DFT results

* non-crystalline SiO2 with 4.1 surface OH groups per square nanometer, reaction O-H* + HfCp2Cl2 → O-Hf(C5H5)Cl2* + CpH (HfCp2Cl2 = dichlorobis(cyclopentadienyl)hafnium) at a full inhibitor layer of (dimethylamino)trimethylsilane (bound by SiMe3(NMe2) + H* → SiC3H9* + C2H7N; 2.8 per nm²), less one molecule per cell,, A = 1.45 nm², P = 10 Pa: transition-state theory on ωB97M-V//r2SCAN+rVV10 (remark: not checked against measurements; one patch of a glass that a learned potential made; the slab has a lower form; with estimated vibrations) log₁₀ of the net reaction rate per surface site (s⁻¹) at 150 °C, side reactions ignored -17.1, log₁₀ of the net reaction rate per surface site (s⁻¹) at 250 °C, side reactions ignored -14.5, log₁₀ of the net reaction rate per surface site (s⁻¹) at 350 °C, side reactions ignored -12.6
* amorphous InGaZnO4 (cooled at 3 K/ps), Zn atom (neighbours O at 1.93, 1.95 and 2.10 Å; H at 1.60 Å; nearest metal Ga at 2.78 Å; 1.6 Å from the defect) at interstitial H (charge -1; as H on metal; nearest metals Zn at 1.6 Å, Ga at 2.0 Å, Zn at 2.2 Å, Zn at 2.8 Å and Ga at 2.9 Å): DFT (r2SCAN) (remark: not checked against measurements; a learned potential made the glass; usually not the lowest form at this charge; without the cell's charged background, about 0.2 eV higher per unit of positive charge; with the core hole its sign may differ) Zn 1s binding energy shift in the initial-state approximation, relative to the Zn mean in the pristine film 0.61 eV, ΔEB(Zn 1s, initial state) with respect to the same site in the defect-free cell 0.09 eV
* bare α-Al2O3 (0001) substrate, C atom (in C2F3O2; bonded to 2 O and C) of reacted CF3COOH (split into C2F3O2 (on Al) and H (on O)), adsorbed at an areal density of 0.73/nm²: PBEsol ΔSCF on r2SCAN+rVV10 geometries (remark: its lab check passed, but had no case like this; other products may be lower; less sure, as electrons probably drifted into a level that the hole pulls down) C 1s BE (vs. E_vac of the adsorbate-free surface, one-point calibration to experiment) 294.19 eV
* cubic Si (silicon) (space group Fd-3m), Fe dopant on the Si lattice site at the Shockley partial with 30° between its line and Burgers vector, Burgers vector 1/6⟨112⟩, line along ⟨110⟩, glide plane (111), core structure: glide set, with its core atoms paired along the line, one defect per 15.4 Å of line: HSE06 on r2SCAN geometries (remark: the same calculation in r2SCAN missed its lab check) segregation energy to the dislocation with EF at VBM + 0.16 eV, sign chosen so that positive means attraction 0.93 eV, segregation energy to the dislocation with EF at VBM + 1.11 eV, sign chosen so that positive means attraction 0.85 eV
* barium- and tantalum-doped TiO2 anatase (1 Ba and 2 Ta in place of titanium in 16 formula units), most stable of the configurations tested, unstressed, P1 space group, axes in the ideal anatase setting with a ≤ b: DFT-LDA (remark: the same calculation in r2SCAN+rVV10 missed its lab check; the cell is polar, so this may be a frozen ferroelectric's response) frequency of the a-polarised soft phonon 243 1/cm, soft-mode frequency along the b axis 248 1/cm, soft phonon frequency for polarization along c 320 1/cm, relative contribution of the soft mode to the lattice dielectric constant along a 0.11, ratio of the soft-mode dielectric strength to the ionic permittivity along b 0.15, soft-mode fraction of the ionic dielectric tensor component ε_ion,cc 0.27
* baddeleyite-type hafnia, Na atom occupying a Hf lattice site, charge -3, atom: O with 2 Hf at 1.94 to 2.02 Å and 1 Na at 2.21 Å, 2.2 Å from the defect: HSE06 ΔSCF on r2SCAN geometries (remark: such values missed their lab check) O 1s core-level shift relative to the same site in the perfect crystal -1.49 eV, O 1s BE shift referenced to the mean over O sites in the pristine host -1.75 eV
* ZnBr + I⁻ channel of DEA to gaseous ZnBrI: CCSD(T)//ωB97X-D3(BJ) (remark: not checked against measurements) thermochemical threshold at 0 K 0.33 eV
* reaction cymene* + O* → cyclo[C(CH(CH2)(CH3))CHCHC(CH3)CHCH]* + OH* on Ru(10-15), cymene: p-cymene: harmonic transition-state theory on rev-vdW-DF2 (remark: this method missed its lab check on barriers) base-10 logarithm of the per-site forward rate constant in s⁻¹ at 200 °C and unit coverages -1.7, base-10 logarithm of the per-site forward rate constant in s⁻¹ at 300 °C and unit coverages 0.8, base-10 logarithm of the per-site forward rate constant in s⁻¹ at 400 °C and unit coverages 2.6, log10 of the site-normalized backward rate constant in s⁻¹ at unit coverages, 300 °C 0.4
* the gas-phase dissociative electron attachment e⁻ + HfCl2(OH)2 → HfCl(OH)2 + Cl⁻: ωB97M-V//ωB97X-D3(BJ) (remark: not checked against measurements) thermochemical threshold at 0 K 1.76 eV
* hexagonal GaP (gallium phosphide) (space group P6_3mc), (10-10) IDB*: HSE06 on r2SCAN geometries (remark: not checked against measurements) planar fault energy 245 mJ/m²
* 3C-SiC (space group F-43m), vacancy of Si, net spin 0 μB at charge 0 and 1 μB at charge -1, in a metastable form at charge -1: DD-r2SCAN (remark: the spin is unsure; may be a broken-symmetry spin state; such values missed their lab check) photoluminescence linewidth at 0 K for recombination of a conduction-band electron with the defect in charge state 0 0.33 eV, emission FWHM at 0 K for hole capture in charge state -1 0.33 eV
* isolated neutral Mn–Pt diatomic system, lowest-energy spin-unrestricted solution found: scalar-relativistic MP2 (remark: unlike r2SCAN's) net unpaired electron count at an internuclear distance of 1.1 Å 1, net unpaired electron count at an internuclear distance of 1.4 Å 1, net unpaired electron count at an internuclear distance of 1.5 Å 1
* amorphous Si3N4 with 4.3×10¹⁴ cm⁻² NH2 and 4.3×10¹⁴ cm⁻² NH, reaction Ru(tmm)(CO)3 → Ru(tmm)(CO)2* + CO (Ru(tmm)(CO)3 = tricarbonyl(trimethylenemethane)ruthenium) at a full inhibitor layer of benzoic acid (bound by PhCOOH + NH2* → C7H5O2* + NH3; 4.3 per nm²), A = 1.16 nm², P = 10 Pa: transition-state theory on optB88-vdW//r2SCAN+rVV10 (remark: not checked against measurements; from a constrained structure, not a true saddle; its edge-sharing tetrahedra may be unusually reactive; one patch of a glass that a learned potential made; the slab has a lower form; with estimated vibrations) log10[k(250 °C)/s⁻¹] for the adsorbed precursor state reacting -36.7
* a-InGaO (In:Ga = 3:1), In atom (with a share of the trapped electrons; neighbours O at 2.17, 2.25, 2.26, 2.28 and 2.42 Å; nearest metal In at 3.11 Å; 3.41 Å from the defect) at interstitial H (charge -1; as a hydroxyl; nearest metals In at 2.5 Å, In at 2.5 Å, In at 2.8 Å, In at 3.0 Å and In at 3.1 Å): LAK ΔSCF on r2SCAN geometries (remark: not checked against measurements; a learned potential made the glass; it may ionize in a larger cell; metals trap two of the electrons, and in HSE06 such forms are almost never as stable as charge +1; includes a lasting rearrangement of the glass; without the cell's charged background, about 0.2 eV higher per unit of positive charge) core-electron binding energy shift ΔCEBE of In 3d from the In mean in the defect-free film -0.28 eV